Calculated properties

Cu2ScAlO4 [#12] | PBE+U | cell volume per atom: 11.8 Å3/atom
Fe2Mn [P-3m1] | DFT (LDA) (remark: not the ground state) | net magnetization: 0.00 μB/atom